{"formula": "amorphous Ru50Ti50 with one Ru atom replaced by Ag", "case": "mean over sites", "xc": "DFT-r2SCAN", "remark": "a learned potential made the glass", "q_Bader(Ag) [e]": -0.83, "Bader atomic volume of Ag [Å^3]": 19.0, "Ag magmom [μ_B]": 0, "nearest-neighbor distance of Ag [Å]": 2.63}
{"formula": "the reaction SiH2I2* → SiHI2* + H* on Si-terminated NiSi2(111) precovered with 15.6 Si per nm²", "case": "1.15 nm² cell", "xc": "RPBE//rev-vdW-DF2", "remark": "a lower path, on which other bonds change too, may exist; only an estimate, as no saddle converged", "apparent activation barrier, referenced to the gas-phase reactant [eV]": 0.99}
{"formula": "clean Co(0001)", "case": "N atom (bonded to 2 H and C, and to Co of the surface) of intact adsorbed BuNH2, coverage 1.19 per nm²", "xc": "r²SCAN on r²SCAN+rVV10 geometries", "ground-state Bader charge of N [e]": -1.17, "net Bader charge of the core-ionized nitrogen atom, core-hole charge included [e]": -1.27, "increase in the adsorbate's Bader electron population with the core hole (an overestimate of the charge transfer)": 0.44}
{"formula": "parallel MgCl2 on ZrS2 bilayer at the 50% point between AbC AbC and AbC BcA stacking", "case": "sites lettered from the bottom, anions in capitals, strained to a common lattice", "xc": "rev-vdW-DF2", "remark": "not checked against measurements", "relative energy with respect to AbC AbC stacking [meV per unit cell]": 15.66, "vertical distance between the nearest atomic planes of adjacent layers [Å]": 3.164, "Δφ (electrostatic potential in vacuum, above minus below) [mV]": 96.4}
{"formula": "elementary step Ta(CH3)3Cl2* → Ta(CH3)2Cl2* + CH3* over the Si termination of TaSi2(10-12) in the presence of preadsorbed tantalum (17.7 atoms/nm²)", "case": "1.53 nm² cell", "xc": "r²SCAN+rVV10//rev-vdW-DF2", "remark": "the same calculation in rev-vdW-DF2 missed its lab check on clean surfaces' barriers; the surface itself rearranges; it may split as it lands; the layer has a lower arrangement that the search missed; the saddle is mainly another motion than the bond's breaking", "reaction barrier measured from the adsorbed reactant [eV]": 0.39}
{"formula": "SiCl3OCH(CH2N(CH3)2)(CH3)* → dmap* + SiCl3* over NiSi(010), Ni/Si termination, axes b < a < c", "case": "dmap: 1-dimethylamino-2-propoxide", "xc": "rev-vdW-DF2", "remark": "this method missed its lab check; the surface itself rearranges; it probably has a faster way to split; only an estimate, as no saddle converged", "reaction barrier measured from the adsorbed reactant [eV]": 0.84, "apparent activation barrier, referenced to the gas-phase reactant [eV]": -0.58}
{"formula": "La2O3(0001) (hexagonal, hydroxylated, 10.0 OH/nm²)", "case": "band of the antisymmetric La-O stretch of OH bonded to three La (mixed with the bend of OH bonded to three La; 2 modes per cell) at the reacting site after the step O-H* + MoO2Cl2 → O-MoO2Cl* + HCl, 1.2 nm² cell", "xc": "DFT-PBEsol", "remark": "not checked against measurements; one of several forms of this termination; the product may have lower forms; less sure, as it couples to atoms that were held; rough, from few k-points", "infrared intensity per cell, sum of the two in-plane polarizations [km/mol]": 420}
{"formula": "β-phase Si3N4 (0001) surface functionalized with NH2 at 6.0 groups/nm² and NH at 6.0 groups/nm²", "case": "etch step (*N)2(*NH)SnF + HF(g) + H2O(g) → (*N)2SnF2···*NH2 + H2O(g) (HF adding across the Sn-N back bond (to *NH), with H2O as the proton's relay; Sn in place of the reacting Si atom), 1.50 nm² cell", "xc": "transition-state theory on HSE06-D3(BJ)//r²SCAN+rVV10 with a ωB97M-V cluster correction", "remark": "r2SCAN+rVV10 missed its lab check on barriers; a lower path may exist", "log10 of the rate constant in s⁻¹ for passage from the adsorbed state through the TS at 25 °C": -8.4, "log10 of the rate constant in s⁻¹ for passage from the adsorbed state through the TS at 250 °C": 0.3, "log10 of the rate constant in s⁻¹ for passage from the adsorbed state through the TS at 600 °C": 5.0}
{"formula": "4H-SiC", "sg": "P63mc", "case": "Si on C's site next to vanadium (V, which isn't a vacancy) on Si's site, 4H polytype, charge +3, Cs symmetry, local vibrational mode: the 3rd highest of 4, mostly of atoms other than the defect's Si, in a phonon gap", "xc": "PBEsol at r²SCAN's lattice", "remark": "its lab check passed, but had no case like this", "harmonic vibrational frequency [cm-1]": 682}
{"formula": "clean (100) surface of germanium with p(2×2) ordering of buckled dimers", "case": "N atom (bonded to 2 H and N) of intact adsorbed N2H4, coverage 0.78 per nm²", "xc": "HSE06 ΔSCF on r²SCAN+rVV10 geometries", "remark": "less sure, as electrons probably drifted into a level that the hole pulls down", "N 1s core-level binding energy (CLBE, from the surface's pre-adsorption vacuum level, aligned to one measured peak) [eV]": 405.42}
{"formula": "cubic boron monoarsenide", "sg": "F-43m, No. 216", "case": "sulfur incorporated on the arsenic sublattice (S_As), neutral, 1 unpaired electron", "xc": "DFT-r2SCAN", "on-site force constant of S along the softest direction [eV/Å²]": 9.2, "S self-force constant in the principal direction of intermediate stiffness [eV/Å²]": 16.5, "largest eigenvalue of the on-site force-constant matrix of S [eV/Å²]": 16.5}
{"formula": "WCl6* + H* → WCl5* + HCl* step on Si-terminated WSi2(112) (tetragonal phase) at 7.2 nm⁻² H precoverage", "case": "1.24 nm² cell", "xc": "harmonic transition-state theory on RPBE//rev-vdW-DF2", "remark": "the layer rearranges into a higher form than its reference, and a lower one may exist; a ligand has nearly left the adsorbed molecule; may be too fast, as any rise to the separated fragments isn't counted", "log10(kf/s⁻¹) at 200 °C, per site at unit coverages": -6.4, "log10(kf/s⁻¹) at 300 °C, per site at unit coverages": -2.9, "log10(kf/s⁻¹) at 400 °C, per site at unit coverages": -0.5}